Calculated properties

Q: What does HSE06 give for the B_C–B_C center in 3C-SiC in #216 (3C polytype, charge -1, spin 1/2, about C2v symmetry, nucleus: Si with 2 C at 1.88 Å and 2 B at 1.96 to 1.97 Å, 1.96 Å from the atom with the most spin) (remark: the isotropic part lacks core polarization)?
A: The smallest-magnitude principal value of the ²⁹Si hyperfine tensor is -25.0 MHz, the middle principal silicon-29 HFC value by magnitude is 53.4 MHz and the largest-magnitude principal value of the ²⁹Si hyperfine tensor is 56.0 MHz.

Task: estimate the HSE06 result for the Ga_Si–Au_Si center in Si (charge -1, spin 1/2, about Cs symmetry, nucleus: Si with 4 Si at 2.36 Å, 3.83 Å from the atom with the most spin, mean of 2 alike) (remark: the isotropic part lacks core polarization).
Answer: smallest-magnitude principal value of the ²⁹Si hyperfine tensor -21.4 MHz, middle principal silicon-29 HFC value by magnitude -22.1 MHz and largest-magnitude principal value of the ²⁹Si hyperfine tensor -34.3 MHz

Q: What does HSE06 give for Zn on Si's site in zinc-blende SiGe in F-43m (an ordered alloy, charge 0, spin 1, about C3v symmetry, nucleus: Si with 4 Ge at 2.40 Å, 6.04 Å from the atom with the most spin, mean of 6 alike) (remark: probably depends on the cell's size; the isotropic part lacks core polarization)?
A: The smallest-magnitude principal value of the ²⁹Si hyperfine tensor is 0.07 MHz, the middle principal silicon-29 HFC value by magnitude is 0.27 MHz and the largest-magnitude principal value of the ²⁹Si hyperfine tensor is -3.19 MHz.

Task: estimate the HSE06 result for P on Si's site next to Ti on Si's site in beta-Si3N4 in P63/m (charge 0, spin 1/2, about C1 symmetry, nucleus: Si with 4 N at 1.68 to 1.74 Å, 3.13 Å from the atom with the most spin) (remark: the isotropic part lacks core polarization).
Answer: smallest-magnitude principal value of the ²⁹Si hyperfine tensor -15.5 MHz, middle principal silicon-29 HFC value by magnitude -15.7 MHz and largest-magnitude principal value of the ²⁹Si hyperfine tensor -19.3 MHz